First-principles data

When Ba5Sc2Nb14O23F2 in I4/mmm is calculated with r2SCAN, the E_form is -2.8 eV per atom.
We ran r2SCAN on LiMgOF in P4/mmm and found that its E_form is -3.0 eV per atom.
When NiCu2Be2 in I4/mmm is calculated with r2SCAN, the E_form is -0.2 eV per atom.
We ran r2SCAN on Ti5AlSb3 in Cmcm and found that its E_form is -0.5 eV per atom.
We ran r2SCAN on YbSiO3 in C2/c and found that its E_form is -3.2 eV per atom.
When Zr2SbN2 in P-3m1 is calculated with PBEsol, the E_form is -1.4 eV per atom.
We ran r2SCAN+U on Mg5Co2O8 in Immm (spin polarisation off) and found that its E_form is -2.4 eV per atom.
When PaCu2As2 in C2/m is calculated with r2SCAN+rVV10, the E_form is -0.6 eV per atom.